{"formula": "ordered Ta0.5Nb0.5N", "sg": "P-3m1", "case": "neutral missing tantalum atom (v_Ta), 32-atom host supercell", "xc": "GGA-PBEsol", "N(E) within ~0.4 eV of EF [states/eV per atom]": 0.248}
{"formula": "In5As2Sb3", "sg": "R3m", "xc": "PBE+D3(BJ)", "remark": "doubtful", "N(E) within ~0.4 eV of EF [states/eV per atom]": 0.064}
{"formula": "FeSi-type MnSi", "case": "neutral silicon antisite on the manganese site (Si_Mn), 32-atom host supercell", "xc": "r²SCAN", "N(E) within ~0.4 eV of EF [states/eV per atom]": 0.469, "electron spin polarization in an energy window around EF [%]": -31.00, "net magnetic moment of the simulation cell (spin only) [μ_B]": 26.99, "largest atomic spin magnetic moment [μ_B]": 2.230}
{"formula": "Ti4NbC2N3", "sg": "R3m", "case": "oxygen incorporated on the nitrogen sublattice (O_N) (site 1 of 3), doped with 16.7% oxygen", "xc": "GGA-PBEsol", "N(E) within ~0.4 eV of EF [states/eV per atom]": 0.397}
{"formula": "ZrNb3B8", "sg": "P6/mmm", "xc": "GGA-PBE", "N(E) within ~0.4 eV of EF [states/eV per atom]": 0.312}
{"formula": "β-TiCl3", "xc": "GGA-PBE", "remark": "doubtful", "N(E) within ~0.4 eV of EF [states/eV per atom]": 0.462}
{"formula": "fluorite-type PtSn2", "sg": "Fm-3m", "xc": "GGA-PBE", "N(E) within ~0.4 eV of EF [states/eV per atom]": 0.369}
{"formula": "TaWCo6", "sg": "P4/mmm", "case": "neutral W-on-Co antisite (next to 8 Co and 4 W), under -3.6% of biaxial strain in the (001) plane, 32-atom cell", "xc": "GGA-PBEsol", "N(E) within ~0.4 eV of EF [states/eV per atom]": 0.885}
{"formula": "PtIrPd2Ge2Si2", "sg": "Pm", "xc": "PW91", "N(E) within ~0.4 eV of EF [states/eV per atom]": 0.267, "ΔH_mix relative to PtPd3Ge2Si2 (Pm) and PtIr3Ge2Si2 (Pm) [meV atom⁻¹]": -9.034}
{"formula": "ThHfPd6", "sg": "P6_3/mmc", "xc": "r²SCAN", "N(E) within ~0.4 eV of EF [states/eV per atom]": 0.217, "ΔH_mix relative to ThPd3 (P63/mmc) and HfPd3 (P63/mmc) [meV atom⁻¹]": 33.15}
{"formula": "W2MoSi6", "sg": "Fmmm", "case": "neutral silicon antisite on the tungsten site (Si_W), 27-atom host supercell", "xc": "GGA-PBEsol", "N(E) within ~0.4 eV of EF [states/eV per atom]": 0.240}
{"formula": "MoFePt2Sn2", "sg": "R3m", "xc": "GGA-PBE", "remark": "doubtful", "N(E) within ~0.4 eV of EF [states/eV per atom]": 0.909, "electron spin polarization in an energy window around EF [%]": -24.35}
{"formula": "TaMoS2Se2", "sg": "P3m1", "case": "iodine incorporated on the sulfur sublattice (I_S) (next to 3 Ta), substitution level 1/8", "xc": "DFT-LDA", "N(E) within ~0.4 eV of EF [states/eV per atom]": 0.264}
{"formula": "Hf3S2Se3Te", "sg": "P3m1", "case": "phosphorus incorporated on the sulfur sublattice (P_S) (site 2 of 2), substitution level 1/8", "xc": "optB88-vdW", "remark": "doubtful: the average over energy may be far from the value at the Fermi level itself, and can even change the other way", "N(E) within ~0.4 eV of EF [states/eV per atom]": 0.171}
{"formula": "Ge2Si3C3Sn2", "sg": "R3m", "case": "In substituting for Ge (site 2 of 2), 25% In", "xc": "r²SCAN", "N(E) within ~0.4 eV of EF [states/eV per atom]": 0.100}
{"formula": "rock-salt NbC", "sg": "Fm-3m", "case": "neutral missing niobium atom (v_Nb), 32-atom host supercell", "xc": "WC", "N(E) within ~0.4 eV of EF [states/eV per atom]": 0.351}
{"formula": "Zr3O", "sg": "P6_322", "xc": "GGA-PBE", "N(E) within ~0.4 eV of EF [states/eV per atom]": 0.685}
{"formula": "Si2CGe", "sg": "P3m1", "xc": "r2SCAN+rVV10", "N(E) within ~0.4 eV of EF [states/eV per atom]": 0.186}
{"formula": "VCo4Ni3Si4", "sg": "Pm", "case": "copper incorporated on the cobalt sublattice (Cu_Co) (site 4 of 4), doped with 25% copper", "xc": "r²SCAN", "N(E) within ~0.4 eV of EF [states/eV per atom]": 0.536, "electron spin polarization in an energy window around EF [%]": -17.63, "net magnetic moment of the simulation cell (spin only) [μ_B]": 3.377, "largest atomic spin magnetic moment [μ_B]": 1.064}
{"formula": "SnSi2Ge3", "sg": "P3m1", "xc": "rSCAN", "N(E) within ~0.4 eV of EF [states/eV per atom]": 0.034}
{"formula": "ordered Sn0.125Si0.875", "sg": "P3m1", "xc": "GGA-PBE", "N(E) within ~0.4 eV of EF [states/eV per atom]": 0.090}
{"formula": "CoPd", "sg": "P4/mmm", "xc": "PW91", "N(E) within ~0.4 eV of EF [states/eV per atom]": 1.213, "electron spin polarization in an energy window around EF [%]": -76.55, "largest atomic spin magnetic moment [μ_B]": 1.960, "observed": "CoPd (phase not stated): ordered moment 2 μB (for Co, neutron diffraction)"}
{"formula": "Si3C", "sg": "P-4m2", "case": "neutral missing carbon atom (v_C), biaxially strained by +1.2% in the (001) plane, cell of 32 atoms", "xc": "LAK", "N(E) within ~0.4 eV of EF [states/eV per atom]": 0.103}
{"formula": "nickeline (NiAs)", "sg": "P63/mmc", "xc": "GGA-PBEsol", "N(E) within ~0.4 eV of EF [states/eV per atom]": 0.569}
{"formula": "C49 TiSi2", "case": "hafnium incorporated on the titanium sublattice (Hf_Ti), doped with 25% hafnium", "xc": "GGA-PBE", "N(E) within ~0.4 eV of EF [states/eV per atom]": 0.292}
{"formula": "Cu3Se2", "sg": "Cm", "case": "neutral missing copper atom (v_Cu) (8-fold site), 30-atom host supercell", "xc": "r²SCAN", "remark": "doubtful", "N(E) within ~0.4 eV of EF [states/eV per atom]": 0.599}
{"formula": "ScTaInC", "sg": "P-6m2", "xc": "r²SCAN", "N(E) within ~0.4 eV of EF [states/eV per atom]": 0.320}
{"formula": "Si6CGe5", "sg": "Cm", "xc": "DFT-LDA", "N(E) within ~0.4 eV of EF [states/eV per atom]": 0.094}
{"formula": "TaW2N3", "sg": "P-6m2", "xc": "DFT-LDA", "N(E) within ~0.4 eV of EF [states/eV per atom]": 0.454}
{"formula": "CoPtSi2", "sg": "Pmc2_1", "case": "gold incorporated on the platinum sublattice (Au_Pt), doped with 25% gold", "xc": "GGA-PBEsol", "N(E) within ~0.4 eV of EF [states/eV per atom]": 0.264}
{"formula": "TiCrCo4", "sg": "F-43m", "xc": "GGA-PBE", "N(E) within ~0.4 eV of EF [states/eV per atom]": 1.489, "electron spin polarization in an energy window around EF [%]": -10.36, "largest atomic spin magnetic moment [μ_B]": 2.603}
{"formula": "HfPdAl", "sg": "F-43m", "case": "silver incorporated on the palladium sublattice (Ag_Pd), doped with 25% silver", "xc": "GGA-PBEsol", "remark": "doubtful", "N(E) within ~0.4 eV of EF [states/eV per atom]": 0.944}